Computed values

formula, symmetry, method, result
La3Rh7Pd2, R-3m, r²SCAN, Drude plasma energy ħΩ_p 3.23 eV; Fermi velocity vF (rms) 3.04 ×10⁵ m/s; ρ0λ product 15.8 ×10⁻¹⁶ Ω m²; minimum plasma energy ħω_p 2.61 eV; ħω_p (max) 3.50 eV; electrical resistivity times electron mean free path (ρ·λ) for transport along the best axis 14.3 ×10⁻¹⁶ Ω m²
PaPdCu4, F-43m, r²SCAN, Drude plasma energy ħΩ_p 3.14 eV; Fermi velocity vF (rms) 2.90 ×10⁵ m/s; ρ0λ product 14.8 ×10⁻¹⁶ Ω m²
orthorhombic MgCo₂Sn₂, "Pmmn, no. 59", r²SCAN, Drude plasma energy ħΩ_p 2.04 eV; Fermi velocity vF (rms) 2.17 ×10⁵ m/s; ρ0λ product 28.5 ×10⁻¹⁶ Ω m²; minimum plasma energy ħω_p 1.92 eV; ħω_p (max) 2.19 eV; electrical resistivity times electron mean free path (ρ·λ) for transport along the best axis 25.3 ×10⁻¹⁶ Ω m²
orthorhombic MgNiSn, "Pnma, no. 62", r²SCAN, Drude plasma energy ħΩ_p 4.49 eV; Fermi velocity vF (rms) 6.01 ×10⁵ m/s; ρ0λ product 15.4 ×10⁻¹⁶ Ω m²; minimum plasma energy ħω_p 4.36 eV; ħω_p (max) 4.75 eV; electrical resistivity times electron mean free path (ρ·λ) for transport along the best axis 13.6 ×10⁻¹⁶ Ω m²